Simulation summary

formula; space group; case; method; frequency below which heat is carried in 100 nm grains (50%) [cm-1]; frequency below which heat is carried in 100 nm grains (90%) [cm-1]
Mo1 O6 Sr1 V1; P1; 600 K; r2SCAN+U; 63; 256
K1 Pr1 Se4 Si1; P21; 600 K; r2SCAN+rVV10; 29; 137
Cs1 Pr1 S2; R-3m; 300 K; r2SCAN+rVV10; 58; 121
AlPSeS3; P1; at 600 K; r2SCAN; 58; 170
yttrium oxysulphate; C2/c; 600 K; r2SCAN; 101; 491
Ba1 Gd2 Se4; Pnma; 300 K; r2SCAN+rVV10; 49; 106
Cu1 O10 U3; P-1; 300 K; r2SCAN; 57; 295
As1 K1 Mn1; P4/nmm; 300 K; r2SCAN+rVV10; 74; 143
Ba2ZrTiN4; P4mm; at 300 K; r2SCAN; 86; 417
Ba1 Ni1 O5 Tm2; Immm; 300 K; r2SCAN+U; 79; 303
Ga1 Mo1 O3; C2/c; 300 K; r2SCAN+U; 80; 217
BaV(PO4)2; C2/m; at 600 K; r2SCAN+U; 151; 503
Ir2 Se4 Zn1; Fd-3m; 300 K; r2SCAN; 60; 151
Co1 Mn1 O6 W1; P-31c; 600 K; r2SCAN+U; 72; 310
LiSr3As2H; Pnma; at 300 K; r2SCAN; 61; 119
Ag1 Cu1 Hg1 Se4 Si1; I-4; 300 K; r2SCAN; 28; 90